First-principles data

Compound	Symmetry	System	Method	Result
NbSeSI2	-	sheet	PBE0@PBE	ionization potential 5.86 eV
rhombohedral C2 Mn1 O6 Sr1	No. 166	-	PBE+U	a-axis lattice constant 5.071 Å; c 17.13 Å